First-principles data

formula & case & theory & remark & length of the defect's shortest C-C bond [angstrom] & average distance between the defect B atom and 3 neighboring C atoms [angstrom] \\
\hline
4H-SiC & C–B defect pair (CSi–BSi), 4H structure, charge state 0, defect point group C1 & PBEsol at r2SCAN's lattice & further local modes may be missing & 1.572 & 1.647 \\